MgCrB4 (Pbam) (no spin) was studied in r2SCAN meta-GGA, where its theoretical band gap equals 0.0 eV.
ilmenite CdSnO3 (R-3) was studied in HSE06 hybrid DFT, where its theoretical band gap equals 2.8 eV. Measurements on CdSnO3 (R-3) find a band gap of 3.07 eV (ilmenite).
Within r2SCANh, orthorhombic Ti3GeO8 (C222) is found to have a theoretical band gap of 3.7 eV.
Ba4ZrO6 (R-3c) was studied in r2SCAN0, where its theoretical band gap equals 5.5 eV.